Compound & Space group & Method & N(EF) with SOC [per eV per atom] \\
\hline
BaScTe3 & Pnma & r2SCAN+rVV10 & 0.45 \\
NiIr3Ga4 & No. 139 & r²SCAN & 0.29 \\